## clean m-HfO2(001), surface Hf atom (bonded to 4 O and 2 H, and to Si of the adsorbate; 0.8 Å below the adsorbate-free surface's top heavy atom) beside intact adsorbed trisilylamine, surface coverage 0.95 nm⁻²
PBEsol ΔSCF on r²SCAN+rVV10 geometries results
remark: its lab check passed, but had no case like this; the surface is metastable, as it has a lower form; at best metastable, as a reacted form is lower; a bond of the surface opens; less sure for a transition metal in a compound
XPS chemical shift of Hf 4f7/2 from the substrate component: -0.14 eV